First-principles data

Crystal; Space group; expt.; Method; Result
rhombohedral ZnIn2S4; R3m; density = 4.38 g/cm³ ((III)a layered polytype); r2SCAN+rVV10; "calculated density 4.42 g/cm^3; decomposition energy (negative if stable) 79 meV/atom; E_coh 3.51 eV per atom"
sodium sulfide Na2S; I4_1/acd; "Na2S (Fm-3m): cohesive energy = 204.7 kcal/mol, or 2.959 eV per atom (experimental atomization energy per formula unit); Na2S (fluorite, Fm-3m): density = 1.85 g/cm³ (X-ray)"; DFT-r2SCAN; "calculated density 1.98 g/cm^3; E_coh 2.89 eV per atom"
NaCa4(BO3)3; Ama2; density = 3.056 g/cm³ (polycrystal, X-ray density, powder X-ray diffraction); DFT-r2SCAN; "calculated density 3.04 g/cm^3; decomposition energy (negative if stable) 30 meV/atom; E_coh 6.14 eV per atom"
akatoreite (Mn9Al2Si8O24(OH)8); -; density = 3.48 g/cm³ (akatoreite, measured specific gravity); r2SCAN+U+rVV10; "calculated density 3.53 g/cm^3; decomposition energy (negative if stable) -5 meV/atom"
ordered Mg0.75Zn0.25Pt; P4/mmm; -; DFT-PBEsol; "calculated density 12.76 g/cm^3; density of states at the Fermi level 0.25 per eV per atom"
silver copper sulfide AgCuS4; P2/m; -; r2SCANh; calculated density 4.57 g/cm^3
La2CuInSe3S2; Cmc2_1; -; r2SCAN+rVV10; "calculated density 6.11 g/cm^3; E_coh 4.88 eV per atom"
manganese oxide MnO; F-43m; MnO (Fm-3m): density = 5.45 g/cm³ (298 K); r2SCAN+U; calculated density 4.46 g/cm^3
cesium potassium antimonide Cs2KSb; Cmcm; -; DFT-PBE; "calculated density 3.15 g/cm^3; decomposition energy (negative if stable) 75 meV/atom; E_coh 1.56 eV per atom; density of states at the Fermi level 0.05 per eV per atom"
ordered Cs0.5Na2.5As; P-3m1; -; r2SCAN+rVV10; "calculated density 2.80 g/cm^3; decomposition energy (negative if stable) 48 meV/atom; E_coh 2.05 eV per atom; density of states at the Fermi level 0.06 per eV per atom"
iron chromium oxide FeCrO3; Pnma; FeCrO3 (R-3c): density = 5 g/cm³; r2SCAN+rVV10; "calculated density 4.91 g/cm^3; decomposition energy (negative if stable) 35 meV/atom; E_coh 5.52 eV per atom"
cesium strontium bromide CsSrBr3; Cmcm; -; r2SCAN+rVV10; "calculated density 4.02 g/cm^3; decomposition energy (negative if stable) 14 meV/atom; E_coh 3.72 eV per atom"
Na2CoF6; P-31m; -; r2SCAN+U; "calculated density 3.35 g/cm^3; decomposition energy (negative if stable) 30 meV/atom"
ordered Cs0.5K0.5H; P-3m1; -; r2SCAN+rVV10; "calculated density 2.75 g/cm^3; E_coh 1.85 eV per atom"
iron oxide FeO2; I-42d; -; DFT-r2SCAN; "calculated density 3.28 g/cm^3; E_coh 4.61 eV per atom; density of states at the Fermi level 0.121 per eV per atom"
β-P4S5; -; density = 2.26 g/cm³ (β, single crystal, X-ray density, X-ray diffraction); r2SCAN+D4; "calculated density 2.26 g/cm^3; decomposition energy (negative if stable) 19 meV/atom"
AgBaTeF; P4/nmm; -; DFT-PBE; "calculated density 6.37 g/cm^3; decomposition energy (negative if stable) -27 meV/atom; E_coh 3.98 eV per atom"
cesium lithium tungsten oxide CsLi2W3O9; P6/mmm; -; DFT-r2SCAN; "calculated density 7.27 g/cm^3; decomposition energy (negative if stable) 79 meV/atom; E_coh 5.82 eV per atom; density of states at the Fermi level 0.47 per eV per atom"
strontium iron oxide SrFe2O4; Cm; -; r2SCAN+U; calculated density 3.81 g/cm^3
Ca2YF7; Immm; -; DFT-r2SCAN; "calculated density 4.04 g/cm^3; decomposition energy (negative if stable) 84 meV/atom; E_coh 5.70 eV per atom"
D019 Ti3In; P6_3/mmc; -; DFT-PBE; "calculated density 5.90 g/cm^3; decomposition energy (negative if stable) -53 meV/atom; E_coh 4.67 eV per atom; density of states at the Fermi level 0.78 per eV per atom"
Ca3Fe2O5Cl2; Cmme; -; r2SCAN+U; "calculated density 3.66 g/cm^3; decomposition energy (negative if stable) 15 meV/atom"
rubidium barium sulfide Rb2Ba4S5; P-3m1; -; r2SCAN+rVV10; "calculated density 3.97 g/cm^3; decomposition energy (negative if stable) 54 meV/atom; E_coh 4.42 eV per atom"
thulium manganese germanide TmMnGe; P4/nmm; -; DFT-r2SCAN; "calculated density 8.57 g/cm^3; decomposition energy (negative if stable) 8 meV/atom; density of states at the Fermi level 0.49 per eV per atom"
CeCo2Ni2Al; Cmmm; -; DFT-r2SCAN; "calculated density 7.94 g/cm^3; decomposition energy (negative if stable) 83 meV/atom; E_coh 4.66 eV per atom; density of states at the Fermi level 0.72 per eV per atom"
K2MgSiS4; P2_1; -; r2SCAN+rVV10; "calculated density 2.15 g/cm^3; decomposition energy (negative if stable) 40 meV/atom; E_coh 3.96 eV per atom"
full-Heusler Rh2MnSb; Fm-3m; -; DFT-r2SCAN; "calculated density 10.25 g/cm^3; decomposition energy (negative if stable) 61 meV/atom; E_coh 4.63 eV per atom; density of states at the Fermi level 0.61 per eV per atom"
GeP; F-43m; GeP (tetragonal high-pressure phase (distorted NaCl), quenched, I4mm): density = 4.9 g/cm³ (X-ray density); r2SCAN+rVV10; "calculated density 3.90 g/cm^3; decomposition energy (negative if stable) 354 meV/atom; E_coh 3.47 eV per atom; density of states at the Fermi level 1.00 per eV per atom"
PdCrCl6; C2; -; r2SCAN+U+rVV10; "calculated density 3.39 g/cm^3; decomposition energy (negative if stable) 19 meV/atom"
SbCl5; P63/mmc; -; rev-vdW-DF2; "calculated density 2.65 g/cm^3; decomposition energy (negative if stable) 29 meV/atom"
AgFe2OF5; Imma; -; r2SCAN+U; "calculated density 4.02 g/cm^3; decomposition energy (negative if stable) 84 meV/atom"
Cu2OCl2; Fddd; density = 4080 kg/m³; DFT-r2SCAN; calculated density 4.00 g/cm^3